{"compound": "3C-GaP", "system": "vacancy–silicon defect pair (V_P–Si_Ga), charge -1, spin 1/2, about C1 symmetry, nucleus: P with 4 Ga at 2.35 to 2.39 Å, 2.39 Å from the atom with the most spin", "method": "HSE06", "remark": "a lower, rearranged state exists; the isotropic part lacks core polarization", "³¹P principal hyperfine coupling constant (smallest in magnitude) [MHz]": 111, "intermediate-magnitude principal value of the ³¹P hyperfine tensor [MHz]": 115, "³¹P HFC Azz (principal value of largest magnitude) [MHz]": 161}
{"compound": "zinc-blende InP", "system": "substitutional platinum impurity at the indium site (Pt_In), charge +1, spin 1, about Cs symmetry, nucleus: P with 1 Pt at 2.35 Å and 3 In at 2.59 to 2.63 Å, 2.35 Å from the atom with the most spin, mean of 2 alike", "method": "HSE06", "remark": "the ground state is unsure; the isotropic part lacks core polarization", "³¹P principal hyperfine coupling constant (smallest in magnitude) [MHz]": 45.8, "intermediate-magnitude principal value of the ³¹P hyperfine tensor [MHz]": 63.8, "³¹P HFC Azz (principal value of largest magnitude) [MHz]": 135}